Calculations on a C dangling bond (backed by three C, a C on a Si site of the top layer) with added S near the interface of SiO2 on the polar faces of 4H-SiC (model 4) (1.1 Å into the 4H-SiC from interface 1, the Si face, (0001), of 4H-SiC against SiO2) with r2SCAN (remark: one site in one model; the site was built around H, so may be tight; a lower structure may be missing; a nearby site is lower; a lower state of another sort isn't counted; its depth differs with its charge; not checked against measurements) yield a binding energy (positive if bound) relative to a free S atom (charge +1 before and after) of 1.02 eV.
With r2SCAN+rVV10, we obtain for α-Al2O3(1-102) (initially bare) at a coverage of 6.6 HF/nm² (1.22 nm² cell) a mean Bader charge (added F bonded to 1 Al) of -0.87 e and a mean F-Al bond length (added F bonded to 1 Al) of 1.693 Å.
With r2SCAN, we obtain for a vacancy–silicon defect pair (V_As–Si_As) in As1 Ga1 (charge +2, Cs symmetry, local vibrational mode: the 3rd highest of 3, mainly a stretch of Ga-Si) an isotope shift of the harmonic wavenumber (³⁰Si in place of ²⁸Si at the defect's Si) of -8.1 cm-1.
With HSE06, we obtain for a tantalum–lanthanum defect pair (Ta_Hf–La_Hf) in Hf1 O4 Zr1 [Pc, no. 7] (polar orthorhombic phase, Hf and Zr in alternate (001) planes, charge -1, spin 1/2, about C1 symmetry, nucleus: O with 1 Ta at 2.09 Å, 2 Zr at 2.13 to 2.26 Å and 1 Hf at 2.27 Å, 2.09 Å from the atom with the most spin) a principal ¹⁷O hyperfine value (smallest in size) of -2.68 MHz, a principal ¹⁷O hyperfine value (middle in size) of 4.01 MHz, a principal ¹⁷O hyperfine value (largest in size) of 5.64 MHz and a core-polarization part of the isotropic ¹⁷O hyperfine coupling of 0.21 MHz.